Calculated properties

Calculations on KCu4Se4 (Cmmm) (element: Cu) with PET-MAD, harmonic (on a structure that the potential relaxed and DFT didn't) yield a lowest optical phonon at Γ (negative if imaginary) by a learned potential of 74 cm⁻¹, a highest phonon at Γ without the LO shift by a learned potential of 227 cm⁻¹, a lowest phonon among the waves that double the cell (negative if imaginary) by a learned potential of 11 cm⁻¹, a most imaginary phonon (negative, or 0 if there is none) by a learned potential of 0 cm⁻¹, a top of the phonon spectrum by a learned potential of 230 cm⁻¹ and a mean phonon frequency by a learned potential of 126 cm⁻¹.

With PET-MAD, harmonic (on a structure that the potential relaxed and DFT didn't), we obtain for CaSb3F11 (P1) a lowest optical phonon at Γ (negative if imaginary) by a learned potential of 39 cm⁻¹, a highest phonon at Γ without the LO shift by a learned potential of 596 cm⁻¹, a lowest phonon among the waves that double the cell (negative if imaginary) by a learned potential of -13 cm⁻¹ and a top of the phonon spectrum by a learned potential of 612 cm⁻¹.